Simulation summary

TaNb3 (P2/m) by PET-MAD-S 1.6 (machine-learned potential) → lowest optical-branch frequency at the BZ center (negative for an imaginary mode) 84.47 cm-1
Hf8Rh2AgAu (I4/mmm), -3% biaxial strain in the (110) plane, other dimensions held by PBEsol → lowest optical-branch frequency at the BZ center (negative for an imaginary mode) 65.58 cm-1
Si (Ia-3), at 6 GPa by GFN1-xTB (tight binding) → lowest optical-branch frequency at the BZ center (negative for an imaginary mode) 129.5 cm-1
monoclinic Ba1 Mg1 O3 Pt1 (C2/m) by MACE-MPA-0 (machine-learned potential) → lowest optical-branch frequency at the BZ center (negative for an imaginary mode) -32.18 cm-1
IrPtAl2 (Fm-3m) by LDA → lowest optical-branch frequency at the BZ center (negative for an imaginary mode) 107.0 cm-1
orthorhombic ordered Mo<sub>0.25</sub>W<sub>0.75</sub> (Immm), (010) biaxial strain, ε<sub>∥</sub> = +2%, ε<sub>⊥</sub> = 0 by r²SCAN → lowest optical-branch frequency at the BZ center (negative for an imaginary mode) 112.9 cm-1
In4AlAs4Sb (R3m), +1.5% shear strain between [1-100] and [11-20] by r²SCAN → lowest optical-branch frequency at the BZ center (negative for an imaginary mode) 32.15 cm-1
orthorhombic ordered Cd<sub>0.8</sub>Zn<sub>0.2</sub>S<sub>0.4</sub>Se<sub>0.6</sub> (Imm2) by r²SCAN → lowest optical-branch frequency at the BZ center (negative for an imaginary mode) 36.97 cm-1
tetragonal Ag1 Cu1 Zr1 (I4mm) by PBEsol → lowest optical-branch frequency at the BZ center (negative for an imaginary mode) 147.4 cm-1
cubic Al1 Cl6 Cs2 Li1 (Fm-3m), +0.75% (111) biaxial strain by HSE06 → lowest optical-branch frequency at the BZ center (negative for an imaginary mode) -73.23 cm-1
hexagonal Al3 Co1 Pt2 Ti3 (P-62m) by PBEsol → lowest optical-branch frequency at the BZ center (negative for an imaginary mode) 98.47 cm-1
TiTaWPt (P4mm) by PBEsol → lowest optical-branch frequency at the BZ center (negative for an imaginary mode) 110.4 cm-1
tetragonal P1 Ru2 Si1 (P4/mmm) by vdW-DF2 → lowest optical-branch frequency at the BZ center (negative for an imaginary mode) 53.96 cm-1
tetragonal Ag1 C1 Ru1 Y2 (P4/mmm) by r²SCAN → lowest optical-branch frequency at the BZ center (negative for an imaginary mode) 54.66 cm-1
orthorhombic indium orthovanadate, under uniaxial strain of +0.8% in the [100] direction by r²SCAN → lowest optical-branch frequency at the BZ center (negative for an imaginary mode) 107.5 cm-1, ⟨ε<sub>∞</sub>⟩ 3.872, directionally averaged long-wavelength refractive index 1.968
Zr2ZnN (Cmcm) by PBEsol → lowest optical-branch frequency at the BZ center (negative for an imaginary mode) 103.9 cm-1